Q: What does r²SCAN+SOC give for rhombohedral tin monotelluride (SnTe) (R$\bar{3}$m, No. 166) (same cell size and shape as PtTe)?
A: The density of states within about 0.2 eV of the Fermi energy is 0.182 states/eV per atom and the mean Fermi velocity ⟨v$_F$⟩ is 7.408 10⁵ m/s.